Q: What does ωB97M-V//ωB97X-D3(BJ) give for gaseous Rh(CO)(N2)⁺ (cation of: carbonyl(dinitrogen)rhodium)?
A: The ground-state spin multiplicity (2S + 1) is 3.

Q: What does ωB97M-V//ωB97X-D3(BJ) give for gaseous AuF2⁺ (cation of: gold difluoride)?
A: The ground-state spin multiplicity (2S + 1) is 3.

Task: estimate the ωB97M-V//PBE0-D3(BJ) result for gaseous PbI3.
Answer: ground-state multiplicity 2

Task: estimate the ωB97M-V//PBE0-D3(BJ) result for gaseous In(mmp) (mmp: 1-methoxy-2-methyl-2-propoxo).
Answer: ground-state multiplicity 1

Task: estimate the ωB97M-V//ωB97X-D3(BJ) result for gaseous Hf(NMe2)3⁺ (cation of: tris(dimethylamido)hafnium).
Answer: ground-state spin multiplicity (2S + 1) 1

Task: estimate the ωB97M-V//ωB97X-D3(BJ) result for gaseous La(NH2) (name: amidolanthanum).
Answer: ground-state spin multiplicity (2S + 1) 1

Q: What does ωB97M-V//ωB97X-D3(BJ) give for gaseous P(OMe)⁻ (anion of: methoxophosphorus)?
A: The ground-state spin multiplicity (2S + 1) is 2.

Task: estimate the ωB97M-V//ωB97X-D3(BJ) result for gaseous YCp⁻ (anion of: (cyclopentadienyl)yttrium).
Answer: ground-state spin multiplicity (2S + 1) 2

Task: estimate the ωB97M-V//ωB97X-D3(BJ) result for gaseous MoOI2.
Answer: spin multiplicity of the ground state 3

Task: estimate the ωB97M-V//ωB97X-D3(BJ) result for gaseous ZrCl2Br⁺ (cation of: bromodichlorozirconium).
Answer: ground-state spin multiplicity (2S + 1) 1

Task: estimate the ωB97M-V//ωB97X-D3(BJ) result for gaseous Mo(EtCp)(NO) (name: (ethylcyclopentadienyl)(nitrosyl)molybdenum) (remark: a ground state's spin is unsure).
Answer: ground-state spin multiplicity (2S + 1) 3

Q: What does ωB97M-V//ωB97X-D3(BJ) give for gaseous MoBr4 (name: molybdenum tetrabromide)?
A: The ground-state spin multiplicity (2S + 1) is 3.